Calculated properties

Calculations on non-crystalline As-Se-Sn-Sb (30 at.% Se, 15 at.% Sn and 5 at.% Sb, balance As) with r2SCAN+rVV10 (remark: a learned potential made the glass; this method failed its lab check; its conductivities tend to be low) yield an Allen-Feldman thermal conductivity at 600 K of 0.177 W m-1 K-1.

Calculations on non-crystalline aluminum tellurium oxide (Al0.42Te0.58O1.79) with r2SCAN+rVV10 (remark: a learned potential made the glass; this method failed its lab check; its conductivities tend to be low) yield an Allen-Feldman thermal conductivity at 100 K of 0.308 W m-1 K-1, an Allen-Feldman thermal conductivity at 150 K of 0.410 W m-1 K-1, an Allen-Feldman thermal conductivity at 200 K of 0.483 W m-1 K-1, an Allen-Feldman thermal conductivity at 250 K of 0.536 W m-1 K-1, an Allen-Feldman thermal conductivity at 400 K of 0.625 W m-1 K-1 and an Allen-Feldman thermal conductivity at 500 K of 0.654 W m-1 K-1.

Calculations on amorphous Si20Ge14Se50S16 with r2SCAN+rVV10 (remark: a learned potential made the glass; this method failed its lab check; its conductivities tend to be low) yield an Allen-Feldman thermal conductivity at 100 K of 0.127 W m-1 K-1, an Allen-Feldman thermal conductivity at 150 K of 0.138 W m-1 K-1, an Allen-Feldman thermal conductivity at 200 K of 0.144 W m-1 K-1, an Allen-Feldman thermal conductivity at 250 K of 0.148 W m-1 K-1, an Allen-Feldman thermal conductivity at 400 K of 0.152 W m-1 K-1 and an Allen-Feldman thermal conductivity at 500 K of 0.153 W m-1 K-1.

Calculations on non-crystalline Se-Ge-Te (31 at.% Ge and 6 at.% Te, balance Se) with r2SCAN+rVV10 (remark: a learned potential made the glass; this method failed its lab check; its conductivities tend to be low) yield an Allen-Feldman thermal conductivity at 600 K of 0.143 W m-1 K-1.

With r2SCAN+rVV10, we obtain for non-crystalline tin gallium oxide (Sn0.8Ga0.2O1.9) (remark: a learned potential made the glass; this method failed its lab check; its conductivities tend to be low) an Allen-Feldman thermal conductivity at 600 K of 0.981 W m-1 K-1.

With r2SCAN+rVV10, we obtain for non-crystalline Se-Te-Sb (23 at.% Te and 5 at.% Sb, balance Se) (remark: a learned potential made the glass; this method failed its lab check; its conductivities tend to be low) an Allen-Feldman thermal conductivity at 600 K of 0.139 W m-1 K-1.

Calculations on non-crystalline aluminum phosphorus oxide (Al0.75P0.25O1.75) with r2SCAN+rVV10 (remark: a learned potential made the glass; this method failed its lab check; its conductivities tend to be low) yield an Allen-Feldman thermal conductivity at 600 K of 1.36 W m-1 K-1.

Calculations on non-crystalline aluminum tantalum tellurium oxide (Al0.32Ta0.07Te0.61O1.875) with r2SCAN+rVV10 (remark: a learned potential made the glass; this method failed its lab check; its conductivities tend to be low) yield an Allen-Feldman thermal conductivity at 100 K of 0.309 W m-1 K-1, an Allen-Feldman thermal conductivity at 150 K of 0.404 W m-1 K-1, an Allen-Feldman thermal conductivity at 200 K of 0.469 W m-1 K-1, an Allen-Feldman thermal conductivity at 250 K of 0.517 W m-1 K-1, an Allen-Feldman thermal conductivity at 400 K of 0.596 W m-1 K-1 and an Allen-Feldman thermal conductivity at 500 K of 0.622 W m-1 K-1.

With r2SCAN+rVV10, we obtain for amorphous C90Si10 at 3.235 g/cm³ (remark: a learned potential made the glass; this method failed its lab check; its conductivities tend to be low) an Allen-Feldman thermal conductivity at 100 K of 0.408 W m-1 K-1, an Allen-Feldman thermal conductivity at 150 K of 0.770 W m-1 K-1, an Allen-Feldman thermal conductivity at 200 K of 1.14 W m-1 K-1, an Allen-Feldman thermal conductivity at 250 K of 1.47 W m-1 K-1, an Allen-Feldman thermal conductivity at 400 K of 2.20 W m-1 K-1 and an Allen-Feldman thermal conductivity at 500 K of 2.49 W m-1 K-1.

With r2SCAN+rVV10, we obtain for non-crystalline Te-Ge-Se (36 at.% Ge and 22 at.% Se, balance Te) (remark: a learned potential made the glass; this method failed its lab check; its conductivities tend to be low) an Allen-Feldman thermal conductivity at 100 K of 0.126 W m-1 K-1, an Allen-Feldman thermal conductivity at 150 K of 0.131 W m-1 K-1, an Allen-Feldman thermal conductivity at 200 K of 0.133 W m-1 K-1, an Allen-Feldman thermal conductivity at 250 K of 0.135 W m-1 K-1, an Allen-Feldman thermal conductivity at 400 K of 0.136 W m-1 K-1 and an Allen-Feldman thermal conductivity at 500 K of 0.136 W m-1 K-1.

Calculations on non-crystalline Si0.57C0.291N0.139:H (21 at.% H, 2.408 g/cc) with r2SCAN+rVV10 (remark: a learned potential made the glass; this method failed its lab check; its conductivities tend to be low) yield an Allen-Feldman thermal conductivity at 100 K of 0.380 W m-1 K-1, an Allen-Feldman thermal conductivity at 150 K of 0.579 W m-1 K-1, an Allen-Feldman thermal conductivity at 200 K of 0.721 W m-1 K-1, an Allen-Feldman thermal conductivity at 250 K of 0.823 W m-1 K-1, an Allen-Feldman thermal conductivity at 400 K of 0.994 W m-1 K-1 and an Allen-Feldman thermal conductivity at 500 K of 1.05 W m-1 K-1.

Calculations on amorphous Si95Al5 oxynitride with 37% N with r2SCAN+rVV10 (remark: a learned potential made the glass; this method failed its lab check; its conductivities tend to be low) yield an Allen-Feldman thermal conductivity at 600 K of 1.25 W m-1 K-1.

Calculations on non-crystalline silicon yttrium zirconium oxide (Si0.57Y0.27Zr0.16O1.865) with r2SCAN+rVV10 (remark: a learned potential made the glass; this method failed its lab check; its conductivities tend to be low) yield an Allen-Feldman thermal conductivity at 600 K of 0.861 W m-1 K-1.

With r2SCAN+rVV10, we obtain for amorphous Zr58La30Si12 oxide (remark: a learned potential made the glass; this method failed its lab check; its conductivities tend to be low) an Allen-Feldman thermal conductivity at 100 K of 0.417 W m-1 K-1, an Allen-Feldman thermal conductivity at 150 K of 0.577 W m-1 K-1, an Allen-Feldman thermal conductivity at 200 K of 0.690 W m-1 K-1, an Allen-Feldman thermal conductivity at 250 K of 0.768 W m-1 K-1, an Allen-Feldman thermal conductivity at 400 K of 0.888 W m-1 K-1 and an Allen-Feldman thermal conductivity at 500 K of 0.924 W m-1 K-1.

Calculations on non-crystalline Si0.817N0.183:H (40 at.% H, 1.806 g/cc) with r2SCAN+rVV10 (remark: a learned potential made the glass; this method failed its lab check; its conductivities tend to be low) yield an Allen-Feldman thermal conductivity at 600 K of 0.475 W m-1 K-1.

With r2SCAN+rVV10, we obtain for non-crystalline Ti-Te-O (cation ratio Ti:Te = 29:71) (remark: a learned potential made the glass; this method failed its lab check; its conductivities tend to be low) an Allen-Feldman thermal conductivity at 100 K of 0.331 W m-1 K-1, an Allen-Feldman thermal conductivity at 150 K of 0.442 W m-1 K-1, an Allen-Feldman thermal conductivity at 200 K of 0.521 W m-1 K-1, an Allen-Feldman thermal conductivity at 250 K of 0.578 W m-1 K-1, an Allen-Feldman thermal conductivity at 400 K of 0.672 W m-1 K-1 and an Allen-Feldman thermal conductivity at 500 K of 0.702 W m-1 K-1.

Calculations on non-crystalline zirconium hafnium lutetium titanium oxide (Zr0.51Hf0.29Lu0.12Ti0.08O1.94) with r2SCAN+rVV10 (remark: a learned potential made the glass; this method failed its lab check; its conductivities tend to be low) yield an Allen-Feldman thermal conductivity at 100 K of 0.431 W m-1 K-1, an Allen-Feldman thermal conductivity at 150 K of 0.612 W m-1 K-1, an Allen-Feldman thermal conductivity at 200 K of 0.745 W m-1 K-1, an Allen-Feldman thermal conductivity at 250 K of 0.840 W m-1 K-1, an Allen-Feldman thermal conductivity at 400 K of 0.990 W m-1 K-1 and an Allen-Feldman thermal conductivity at 500 K of 1.04 W m-1 K-1.

Calculations on non-crystalline Se-As-Te-S (17 at.% As, 13 at.% Te and 12 at.% S, balance Se) with r2SCAN+rVV10 (remark: a learned potential made the glass; this method failed its lab check; its conductivities tend to be low) yield an Allen-Feldman thermal conductivity at 600 K of 0.134 W m-1 K-1.

Calculations on non-crystalline S-Se-As (10 at.% Se and 5 at.% As, balance S) with r2SCAN+rVV10 (remark: a learned potential made the glass; this method failed its lab check; its conductivities tend to be low) yield an Allen-Feldman thermal conductivity at 100 K of 0.128 W m-1 K-1, an Allen-Feldman thermal conductivity at 150 K of 0.136 W m-1 K-1, an Allen-Feldman thermal conductivity at 200 K of 0.139 W m-1 K-1, an Allen-Feldman thermal conductivity at 250 K of 0.141 W m-1 K-1, an Allen-Feldman thermal conductivity at 400 K of 0.143 W m-1 K-1 and an Allen-Feldman thermal conductivity at 500 K of 0.144 W m-1 K-1.

With r2SCAN+rVV10, we obtain for non-crystalline silicon lanthanum oxide (Si0.65La0.35O1.825) (remark: a learned potential made the glass; this method failed its lab check; its conductivities tend to be low) an Allen-Feldman thermal conductivity at 100 K of 0.348 W m-1 K-1, an Allen-Feldman thermal conductivity at 150 K of 0.459 W m-1 K-1, an Allen-Feldman thermal conductivity at 200 K of 0.536 W m-1 K-1, an Allen-Feldman thermal conductivity at 250 K of 0.592 W m-1 K-1, an Allen-Feldman thermal conductivity at 400 K of 0.692 W m-1 K-1 and an Allen-Feldman thermal conductivity at 500 K of 0.728 W m-1 K-1.

With r2SCAN+rVV10, we obtain for amorphous Si64Zn24Ti12 oxide (remark: a learned potential made the glass; this method failed its lab check; its conductivities tend to be low) an Allen-Feldman thermal conductivity at 600 K of 0.909 W m-1 K-1.

Calculations on amorphous Hf58La23Ta19 oxide with r2SCAN+rVV10 (remark: a learned potential made the glass; this method failed its lab check; its conductivities tend to be low) yield an Allen-Feldman thermal conductivity at 100 K of 0.392 W m-1 K-1, an Allen-Feldman thermal conductivity at 150 K of 0.532 W m-1 K-1, an Allen-Feldman thermal conductivity at 200 K of 0.638 W m-1 K-1, an Allen-Feldman thermal conductivity at 250 K of 0.714 W m-1 K-1, an Allen-Feldman thermal conductivity at 400 K of 0.837 W m-1 K-1 and an Allen-Feldman thermal conductivity at 500 K of 0.875 W m-1 K-1.

With r2SCAN+rVV10, we obtain for non-crystalline Te-Ge-Se (33 at.% Ge and 20 at.% Se, balance Te) (remark: a learned potential made the glass; this method failed its lab check; its conductivities tend to be low) an Allen-Feldman thermal conductivity at 100 K of 0.121 W m-1 K-1, an Allen-Feldman thermal conductivity at 150 K of 0.126 W m-1 K-1, an Allen-Feldman thermal conductivity at 200 K of 0.128 W m-1 K-1, an Allen-Feldman thermal conductivity at 250 K of 0.129 W m-1 K-1, an Allen-Feldman thermal conductivity at 400 K of 0.130 W m-1 K-1 and an Allen-Feldman thermal conductivity at 500 K of 0.130 W m-1 K-1.

Calculations on non-crystalline indium magnesium oxide (In0.81Mg0.19O1.405) with r2SCAN+rVV10 (remark: a learned potential made the glass; this method failed its lab check; its conductivities tend to be low) yield an Allen-Feldman thermal conductivity at 600 K of 0.908 W m-1 K-1.